SrTiO3 (perovskite, 8 f.u. cell, 4 Ca in place of Sr), single SQS, (001) film under +1% biaxial strain, space group Pm, pseudocubic axes a ≤ b by r²SCAN+rVV10 (remark: not checked against measurements; the perovskite cell's tilts and polarity may come from its cation order; for one orientation of the dopants) → average cation–anion–cation bond angle between linked octahedra 161.0 °
Ruddlesden-Popper Sr2ZrO4, stress-free, space group P42/ncm, the ideal Ruddlesden-Popper cell's axes a ≤ b by r²SCAN+rVV10 (remark: not checked against measurements) → average cation–anion–cation bond angle between linked octahedra 170.0 °
PrScO3 in its perovskite form, orthorhombic Pnma, fully relaxed, pseudocubic setting with a ≤ b ≤ c by DFT (LDA) (remark: not checked against measurements) → average cation–anion–cation bond angle between linked octahedra 146.9 °, max(abs(α − 90°), abs(β − 90°), abs(γ − 90°)) 2.0 °
SrTiO3 (perovskite, 8 f.u. cell, 4 Ca in place of Sr), one quasi-random cell, (110) film clamped to the lattice of SrRuO3, space group P1, pseudocubic axes a ≤ b by DFT (PBEsol) (remark: not checked against measurements; the perovskite cell's tilts and polarity may come from its cation order; functionals give different space groups; for one orientation of the dopants) → average cation–anion–cation bond angle between linked octahedra 160.4 °, max(abs(α − 90°), abs(β − 90°), abs(γ − 90°)) 0.8 °
perovskite GdAlO3, stress-free, space group Pnma, pseudocubic axes a ≤ b ≤ c by r²SCAN+rVV10 (remark: not checked against measurements) → average cation–anion–cation bond angle between linked octahedra 155.4 °, max(abs(α − 90°), abs(β − 90°), abs(γ − 90°)) 0.8 °
NdAlO3 in its perovskite form, SG R-3c, σij = 0, pseudocubic a ≤ b ≤ c by DFT (LDA) (remark: not checked against measurements; functionals give different space groups) → average cation–anion–cation bond angle between linked octahedra 163.7 °, max(abs(α − 90°), abs(β − 90°), abs(γ − 90°)) 0.6 °
CdTiO3 in its perovskite form, stress-free, space group Pna21, pseudocubic axes a ≤ b ≤ c by r²SCAN+rVV10 (remark: not checked against measurements) → average cation–anion–cation bond angle between linked octahedra 149.3 °, max(abs(α − 90°), abs(β − 90°), abs(γ − 90°)) 1.3 °
TbScO3 in its perovskite form, orthorhombic Pnma, fully relaxed, pseudocubic setting with a ≤ b ≤ c by DFT (LDA) (remark: not checked against measurements) → average cation–anion–cation bond angle between linked octahedra 140.4 °, max(abs(α − 90°), abs(β − 90°), abs(γ − 90°)) 3.1 °
PrAlO3 in its perovskite form, SG R-3c, σij = 0, pseudocubic a ≤ b ≤ c by DFT (PBEsol) (remark: not checked against measurements) → average cation–anion–cation bond angle between linked octahedra 165.0 °, max(abs(α − 90°), abs(β − 90°), abs(γ − 90°)) 0.4 °
Ruddlesden-Popper-type Ba2HfO4, sp. gr. I4/mmm, zero external stress, indexed on the ideal Ruddlesden-Popper cell, b ≥ a by r²SCAN+rVV10 (remark: not checked against measurements) → average cation–anion–cation bond angle between linked octahedra 180.0 °
perovskite CaTiO3 with 1 Ti replaced by Mg and 2 Ca by La in a supercell of 8 formula units, lowest-energy configuration found, zero stress, space group P1, pseudocubic axes with a ≤ b ≤ c by r²SCAN+rVV10 (remark: not checked against measurements; the perovskite cell's tilts and polarity may come from its cation order) → average cation–anion–cation bond angle between linked octahedra 155.1 °, max(abs(α − 90°), abs(β − 90°), abs(γ − 90°)) 0.7 °
Ruddlesden-Popper-type Sr4Hf3O10, sp. gr. P21/c, zero external stress, indexed on the ideal Ruddlesden-Popper cell, b ≥ a by r²SCAN+rVV10 (remark: not checked against measurements; the Ruddlesden-Popper cell can't hold tilts that may lower it) → average cation–anion–cation bond angle between linked octahedra 159.0 °, max(abs(α − 90°), abs(β − 90°), abs(γ − 90°)) 0.2 °
perovskite BaSnO3, stress-free, space group Pm-3m, pseudocubic axes a ≤ b ≤ c by r²SCAN+rVV10 (remark: not checked against measurements) → average cation–anion–cation bond angle between linked octahedra 180.0 °
Ruddlesden-Popper Ca3Ti2O7, stress-free, space group Cmc21, the ideal Ruddlesden-Popper cell's axes a ≤ b by DFT (LDA) (remark: not checked against measurements) → average cation–anion–cation bond angle between linked octahedra 154.8 °, max(abs(α − 90°), abs(β − 90°), abs(γ − 90°)) 0.7 °
Ruddlesden-Popper Ca2ZrO4, stress-free, space group Pbca, the ideal Ruddlesden-Popper cell's axes a ≤ b by DFT (LDA) (remark: not checked against measurements) → average cation–anion–cation bond angle between linked octahedra 145.8 °, max(abs(α − 90°), abs(β − 90°), abs(γ − 90°)) 1.6 °
GdScO3 in its perovskite form, orthorhombic Pnma, fully relaxed, pseudocubic setting with a ≤ b ≤ c by DFT (LDA) (remark: not checked against measurements) → average cation–anion–cation bond angle between linked octahedra 141.2 °, max(abs(α − 90°), abs(β − 90°), abs(γ − 90°)) 3.0 °
Ruddlesden-Popper Ca4Ti3O10, stress-free, space group P21/c, the ideal Ruddlesden-Popper cell's axes a ≤ b by DFT (PBEsol) (remark: not checked against measurements; the Ruddlesden-Popper cell can't hold tilts that may lower it) → average cation–anion–cation bond angle between linked octahedra 155.1 °, max(abs(α − 90°), abs(β − 90°), abs(γ − 90°)) 0.7 °
perovskite LaInO3, stress-free, space group Pnma, pseudocubic axes a ≤ b ≤ c by r²SCAN+rVV10 (remark: not checked against measurements) → average cation–anion–cation bond angle between linked octahedra 144.0 °, max(abs(α − 90°), abs(β − 90°), abs(γ − 90°)) 2.1 °
RbTaO3 in its perovskite form, stress-free, space group Amm2, pseudocubic axes a ≤ b ≤ c by r²SCAN+rVV10 (remark: not checked against measurements; one mode may be slightly unstable) → average cation–anion–cation bond angle between linked octahedra 176.0 °
perovskite CaTiO3 with 3 Ca replaced by Y and 3 Ti by Al in a supercell of 8 formula units, space group P1, single quasi-random configuration, relaxed stress-free cell, referred to pseudocubic axes a ≤ b ≤ c by r²SCAN+rVV10 (remark: not checked against measurements; the perovskite cell's tilts and polarity may come from its cation order) → average cation–anion–cation bond angle between linked octahedra 153.5 °, max(abs(α − 90°), abs(β − 90°), abs(γ − 90°)) 1.2 °
perovskite CaTiO3 with 2 Ca replaced by Y and 2 Ti by Al in a supercell of 8 formula units, space group P1, single quasi-random configuration, relaxed stress-free cell, referred to pseudocubic axes a ≤ b ≤ c by DFT (LDA) (remark: not checked against measurements; the perovskite cell's tilts and polarity may come from its cation order) → average cation–anion–cation bond angle between linked octahedra 152.5 °, max(abs(α − 90°), abs(β − 90°), abs(γ − 90°)) 1.4 °
CdHfO3 in its perovskite form, SG R3c, σij = 0, pseudocubic a ≤ b ≤ c by r²SCAN+rVV10 (remark: not checked against measurements) → average cation–anion–cation bond angle between linked octahedra 145.4 °, max(abs(α − 90°), abs(β − 90°), abs(γ − 90°)) 2.1 °
SrSnO3 in its perovskite form, orthorhombic Pnma, fully relaxed, pseudocubic setting with a ≤ b ≤ c by DFT (LDA) (remark: not checked against measurements) → average cation–anion–cation bond angle between linked octahedra 155.6 °, max(abs(α − 90°), abs(β − 90°), abs(γ − 90°)) 0.3 °
perovskite NdScO3, stress-free, space group Pnma, pseudocubic axes a ≤ b ≤ c by DFT (PBEsol) (remark: not checked against measurements) → average cation–anion–cation bond angle between linked octahedra 145.2 °, max(abs(α − 90°), abs(β − 90°), abs(γ − 90°)) 2.3 °
perovskite CaTiO3 with 4 La for Ca and 4 Al for Ti in 8 formula units, one quasi-random cell, stress-free, space group P1, pseudocubic axes a ≤ b ≤ c by r²SCAN+rVV10 (remark: not checked against measurements; the perovskite cell's tilts and polarity may come from its cation order) → average cation–anion–cation bond angle between linked octahedra 162.7 °, max(abs(α − 90°), abs(β − 90°), abs(γ − 90°)) 0.2 °
SrTiO3 (perovskite, 8 f.u. cell, 5 Ca in place of Sr), stress-free crystal modeled by one SQS with Pm symmetry, pseudocubic lattice constants a ≤ b ≤ c by DFT (LDA) (remark: not checked against measurements; the perovskite cell's tilts and polarity may come from its cation order) → average cation–anion–cation bond angle between linked octahedra 157.9 °, max(abs(α − 90°), abs(β − 90°), abs(γ − 90°)) 0.5 °